Computed values

Q: What does r²SCAN-D4/SMD//B3LYP-D4 give for Si–O bond cleavage in SiF₃-OSiH₃ (a cluster model of SiO₂) by OH⁻ in aqueous solution (associative attack at 1 molar etchant, with 6 more water molecules included explicitly) (remark: this method missed its lab check)?
A: The Gibbs energy of the fifth transition state relative to the separated reactants (Si-O breaks, 25 °C) is -31.8 kJ/mol and the Gibbs energy of the product complex relative to the separated reactants (25 °C) is -63.1 kJ/mol.